Computed values

Ti3Pt3GeSi2 (space group Imm2); r2SCAN meta-GGA (remark: doubtful); CBM effective mass 0.55 m_0
Al₂GaBAs₄ (space group R3m, #160); DFT (PBEsol) (remark: doubtful: the gap is so narrow that the bands may be inverted); CBM effective mass 0.10 m_0
Mg₅CdS₄Te₂ (space group P3m1, #156); HSE06 hybrid DFT; CBM effective mass 0.25 m_0
AlCdRbBr₆ (space group P312, #149); r2SCAN-L; CBM effective mass 0.43 m_0
ScLuO₃ (space group P2₁/m, #11); DFT (PBEsol); CBM effective mass 1.24 m_0
Mg2Zn3O5 (space group Imm2); r2SCAN+D3(BJ)-ATM; CBM effective mass 0.28 m_0
Sr5CaO6 (space group C2/m); r2SCAN meta-GGA (remark: doubtful); CBM effective mass 0.52 m_0
PbTiScNaO₆ (space group R3, #146); PBEsol+U (remark: doubtful); CBM effective mass 0.83 m_0